DFT results

- La2PdAgGe2 in P-6m2, (11-20) facet, 4.4 Å thick film: r2SCAN+D3(BJ)+SOC work function 3.81 eV
- KNaSmNbO5 in P4/nmm, (1 0 0) facet, 8.5 Å thick film: DFT (PBEsol) surface energy σ 0.75 J/m²
- ZrTi3Ta4Ge4 in Amm2: DFT (PBEsol) V/N 17.1 Å^3/atom
- WPt12 in Im-3, (0 0 1) facet, 7.4 Å thick film: DFT (PBEsol) mean density of states in a window of roughly ±0.2 eV centred on E_F 1.161 states/eV per atom